First-principles data

compound	space group	method	remark	result
NbZrLaO₆	P312	PBE0	-	volume 14.3 Å³/atom
AuTa3O8	P-1	DFT-r2SCAN	-	net moment 0.00 μB/atom
Pd₃CuO₄	Pmna	r2SCAN+U	-	energy above competing phases 2 meV/atom
CrNiMg₃₀O₃₂	P4/mmm	r2SCAN+U	the magnetic order is undecided	net moment 0.09 μB/atom